{"formula": "uncovered (0001) face of ruthenium", "case": "N atom (in H3N2; bonded to H and N, and to 2 Ru of the surface) of the adsorbed product of the step N2H4 → NHNH2* + H* (N2H4 dissociates at a bond to H), adsorbate coverage of 0.99 per nm²", "xc": "r2SCAN on r2SCAN+rVV10 geometries", "remark": "the product may have lower forms", "ground-state partial charge on N from Bader analysis [e]": -0.76, "net Bader charge of the core-ionized nitrogen atom, core-hole charge included [e]": -0.84, "adsorbate Bader electron gain in the core-hole state (overstates charge transfer)": 0.67}